{"formula": "the gas-phase reaction NiF2 + SiH4 → NiHF + SiH3F", "xc": "transition-state theory on r²SCAN-D4//PBE0-D3(BJ)", "remark": "not checked against measurements; oxidative addition wasn't searched", "log10 of the rate per molecule in s⁻¹ at a co-reactant partial pressure of 100 Pa and 200 °C": 4.5, "log10 of the rate per molecule in s⁻¹ at a co-reactant partial pressure of 100 Pa and 300 °C": 4.4, "log10 of the rate per molecule in s⁻¹ at a co-reactant partial pressure of 100 Pa and 400 °C": 4.4}
{"formula": "gas-phase reaction La(iPrCp)3 + HF → La(iPrCp)2F + iPrCpH", "xc": "transition-state theory on PBE0-D3(BJ)", "remark": "not checked against measurements; the saddle lies below the separated products; the reactants first form a complex; the barrier from the reactants' complex may be much higher", "log10 of the rate per molecule in s⁻¹ at a co-reactant partial pressure of 100 Pa and 200 °C": 5.1, "log10 of the rate per molecule in s⁻¹ at a co-reactant partial pressure of 100 Pa and 300 °C": 4.7, "log10 of the rate per molecule in s⁻¹ at a co-reactant partial pressure of 100 Pa and 400 °C": 4.4}
{"formula": "the gas-phase reaction SbF3 + H2O → SbF2(OH) + HF", "xc": "transition-state theory on ωB97M-V//PBE0-D3(BJ)", "remark": "not checked against measurements; the saddle lies below the separated products; the barrier from the reactants' complex may be much higher", "log10 of the rate per molecule in s⁻¹ at a co-reactant partial pressure of 100 Pa and 200 °C": -0.5, "log10 of the rate per molecule in s⁻¹ at a co-reactant partial pressure of 100 Pa and 300 °C": 0.1, "log10 of the rate per molecule in s⁻¹ at a co-reactant partial pressure of 100 Pa and 400 °C": 0.5}
{"formula": "gas-phase reaction MoF4 + H2 → MoHF3 + HF", "xc": "transition-state theory on ωB97M(2)//PBE0-D3(BJ)", "remark": "not checked against measurements; oxidative addition wasn't searched", "log10 of the rate per molecule in s⁻¹ at a co-reactant partial pressure of 100 Pa and 200 °C": -9.6, "log10 of the rate per molecule in s⁻¹ at a co-reactant partial pressure of 100 Pa and 300 °C": -7.1, "log10 of the rate per molecule in s⁻¹ at a co-reactant partial pressure of 100 Pa and 400 °C": -5.4}
{"formula": "the gas-phase reaction La(dmap)3 + H2O → La(OH)(dmap)2 + Hdmap", "case": "dmap: 1-dimethylamino-2-propoxo", "xc": "transition-state theory on ωB97M-V//PBE0-D3(BJ)", "remark": "not checked against measurements; the saddle lies below the separated products; the reactants first form a complex; the barrier from the reactants' complex may be much higher", "log10 of the rate per molecule in s⁻¹ at a co-reactant partial pressure of 100 Pa and 200 °C": 4.5, "log10 of the rate per molecule in s⁻¹ at a co-reactant partial pressure of 100 Pa and 300 °C": 5.4, "log10 of the rate per molecule in s⁻¹ at a co-reactant partial pressure of 100 Pa and 400 °C": 6.1}
{"formula": "gas-phase reaction MgCp2 + NH3 → MgCp(NH2) + CpH", "xc": "transition-state theory on ωB97M(2)//PBE0-D3(BJ)", "remark": "not checked against measurements; the saddle lies below the separated products; the barrier from the reactants' complex may be much higher", "log10 of the rate per molecule in s⁻¹ at a co-reactant partial pressure of 100 Pa and 200 °C": -5.9, "log10 of the rate per molecule in s⁻¹ at a co-reactant partial pressure of 100 Pa and 300 °C": -4.2, "log10 of the rate per molecule in s⁻¹ at a co-reactant partial pressure of 100 Pa and 400 °C": -3.1}
{"formula": "gas-phase reaction NbCl5 + NH3 → NbCl4(NH2) + HCl", "xc": "transition-state theory on ωB97M-V//PBE0-D3(BJ)", "remark": "not checked against measurements; the barrier from the reactants' complex may be much higher", "log10 of the rate per molecule in s⁻¹ at a co-reactant partial pressure of 100 Pa and 200 °C": -0.8, "log10 of the rate per molecule in s⁻¹ at a co-reactant partial pressure of 100 Pa and 300 °C": -0.2, "log10 of the rate per molecule in s⁻¹ at a co-reactant partial pressure of 100 Pa and 400 °C": 0.3}
{"formula": "gas-phase reaction Mo(NtBu)2(StBu)2 + H2 → Mo(NtBu)2H(StBu) + tBuSH", "xc": "transition-state theory on r²SCAN-D4//PBE0-D3(BJ)", "remark": "not checked against measurements", "log10 of the rate per molecule in s⁻¹ at a co-reactant partial pressure of 100 Pa and 200 °C": -9.7, "log10 of the rate per molecule in s⁻¹ at a co-reactant partial pressure of 100 Pa and 300 °C": -7.3, "log10 of the rate per molecule in s⁻¹ at a co-reactant partial pressure of 100 Pa and 400 °C": -5.6}
{"formula": "the gas-phase reaction V(NMe2)4 + H2O → V(NMe2)3(OH) + HNMe2", "xc": "transition-state theory on ωB97M(2)//PBE0-D3(BJ)", "remark": "not checked against measurements; the barrier from the reactants' complex may be much higher", "log10 of the rate per molecule in s⁻¹ at a co-reactant partial pressure of 100 Pa and 200 °C": 0.9, "log10 of the rate per molecule in s⁻¹ at a co-reactant partial pressure of 100 Pa and 300 °C": 1.3, "log10 of the rate per molecule in s⁻¹ at a co-reactant partial pressure of 100 Pa and 400 °C": 1.5}
{"formula": "gas-phase reaction Fe(acac)3 + HF → FeF(acac)2 + Hacac", "case": "acac: acetylacetonato", "xc": "transition-state theory on ωB97M(2)//ωB97M-V", "remark": "not checked against measurements; a ground state's spin is unsure; the barrier from the reactants' complex may be much higher", "log10 of the rate per molecule in s⁻¹ at a co-reactant partial pressure of 100 Pa and 200 °C": -3.0, "log10 of the rate per molecule in s⁻¹ at a co-reactant partial pressure of 100 Pa and 300 °C": -2.3, "log10 of the rate per molecule in s⁻¹ at a co-reactant partial pressure of 100 Pa and 400 °C": -1.7}
{"formula": "gas-phase reaction Ge(NEtMe)4 + HF → GeF(NEtMe)3 + HNEtMe", "xc": "transition-state theory on ωB97M-V//PBE0-D3(BJ)", "remark": "not checked against measurements; the reactants first form a complex; the barrier from the reactants' complex may be much higher", "log10 of the rate per molecule in s⁻¹ at a co-reactant partial pressure of 100 Pa and 200 °C": 2.5, "log10 of the rate per molecule in s⁻¹ at a co-reactant partial pressure of 100 Pa and 300 °C": 2.5, "log10 of the rate per molecule in s⁻¹ at a co-reactant partial pressure of 100 Pa and 400 °C": 2.6}
{"formula": "gas-phase reaction RuCpEt(CO)2 + H2 → RuCpH(CO)2 + C2H6", "xc": "transition-state theory on PBE0-D3(BJ)", "remark": "not checked against measurements; oxidative addition wasn't searched", "log10 of the rate per molecule in s⁻¹ at a co-reactant partial pressure of 100 Pa and 200 °C": -16.0, "log10 of the rate per molecule in s⁻¹ at a co-reactant partial pressure of 100 Pa and 300 °C": -12.5, "log10 of the rate per molecule in s⁻¹ at a co-reactant partial pressure of 100 Pa and 400 °C": -10.0}
{"formula": "gas-phase reaction AlMe3 + HF → AlMe2F + CH4", "xc": "transition-state theory on ωB97M-V//PBE0-D3(BJ)", "remark": "not checked against measurements; the reactants first form a complex; the barrier from the reactants' complex may be much higher", "log10 of the rate per molecule in s⁻¹ at a co-reactant partial pressure of 100 Pa and 200 °C": 5.7, "log10 of the rate per molecule in s⁻¹ at a co-reactant partial pressure of 100 Pa and 300 °C": 5.3, "log10 of the rate per molecule in s⁻¹ at a co-reactant partial pressure of 100 Pa and 400 °C": 5.0}
{"formula": "gas-phase reaction Sn(hmds)2 + HF → SnF(hmds) + SiMe3(NHSiMe3)", "case": "hmds: bis(trimethylsilyl)amido", "xc": "transition-state theory on r²SCAN-D4//PBE0-D3(BJ)", "remark": "not checked against measurements; the reactants first form a complex; the barrier from the reactants' complex may be much higher", "log10 of the rate per molecule in s⁻¹ at a co-reactant partial pressure of 100 Pa and 300 °C": 6.2, "log10 of the rate per molecule in s⁻¹ at a co-reactant partial pressure of 100 Pa and 400 °C": 5.6}
{"formula": "gas-phase reaction SiH2(NEt2)2 + H2O → SiH(NEt2)2(OH) + H2", "xc": "transition-state theory on r²SCAN-D4//PBE0-D3(BJ)", "remark": "not checked against measurements; the barrier from the reactants' complex may be much higher", "log10 of the rate per molecule in s⁻¹ at a co-reactant partial pressure of 100 Pa and 200 °C": -10.0, "log10 of the rate per molecule in s⁻¹ at a co-reactant partial pressure of 100 Pa and 300 °C": -8.0, "log10 of the rate per molecule in s⁻¹ at a co-reactant partial pressure of 100 Pa and 400 °C": -6.6}
{"formula": "the gas-phase reaction Ni(MeCp)2 + NH3 → Ni(MeCp)(NH2) + MeCpH", "xc": "transition-state theory on PBE0-D3(BJ)", "remark": "not checked against measurements; the barrier from the reactants' complex may be much higher", "log10 of the rate per molecule in s⁻¹ at a co-reactant partial pressure of 100 Pa and 200 °C": -11.3, "log10 of the rate per molecule in s⁻¹ at a co-reactant partial pressure of 100 Pa and 300 °C": -8.9, "log10 of the rate per molecule in s⁻¹ at a co-reactant partial pressure of 100 Pa and 400 °C": -7.3}
{"formula": "the gas-phase reaction Hf(OiPr)4 + H2O → Hf(OH)(OiPr)3 + iPrOH", "xc": "transition-state theory on PBE0-D3(BJ)", "remark": "not checked against measurements; the saddle lies below the separated products; the reactants first form a complex; the barrier from the reactants' complex may be much higher", "log10 of the rate per molecule in s⁻¹ at a co-reactant partial pressure of 100 Pa and 200 °C": 1.7, "log10 of the rate per molecule in s⁻¹ at a co-reactant partial pressure of 100 Pa and 300 °C": 1.5, "log10 of the rate per molecule in s⁻¹ at a co-reactant partial pressure of 100 Pa and 400 °C": 1.3}